Q: What does HSE06 on r²SCAN geometries give for an O atom (bonded to 3 Ga; 2.94 Å from the defect) at an O vacancy (charge 0; the missing O was bonded to 3 In and 1 Ga; nearest metals In at 1.5 Å, Ga at 1.8 Å, In at 2.6 Å, In at 2.7 Å and Ga at 3.2 Å) in amorphous InGaZnO4 of low density (5.53 g/cm³) (remark: such values missed their lab check; a learned potential made the glass; includes a lasting rearrangement of the glass)?
A: The ¹⁷O quadrupole coupling constant (C_Q) is 6.26 MHz.